DFT results

At the ωB97X-D3(BJ) level, gaseous Si(nPr)⁻ (triplet, anion of: propylsilicon) shows a Hirshfeld partial charge on silicon of -0.59 e, a Hirshfeld charge on the propyl ligand of -0.41 e, a Hirshfeld spin density on Si of 1.72 and a Hirshfeld spin population on the propyl ligand of 0.29. At the ωB97X-D3(BJ) level, gaseous Si(allyl)F3 (name: (allyl)trifluorosilane) shows a Hirshfeld partial charge on silicon of 0.59 e, a net Hirshfeld charge on the allyl ligand of -0.03 e and a net charge on each F atom from Hirshfeld population analysis of -0.18 e. According to ωB97X-D3(BJ), gaseous Si(OH)⁻ (triplet, anion of: hydroxosilicon) has a Hirshfeld partial charge on silicon of -0.70 e, an OH group charge (Hirshfeld) of -0.30 e, a Hirshfeld spin density on Si of 1.83 and a Hirshfeld spin on the coordinated OH group of 0.17. According to ωB97X-D3(BJ), gaseous SiH(SH) (name: hydrido(sulfanyl)silicon) has a Hirshfeld partial charge on silicon of 0.15 e, a Hirshfeld partial charge on the terminal hydrogen bound to the central silicon of -0.10 e and a Hirshfeld charge q(SH) of -0.06 e.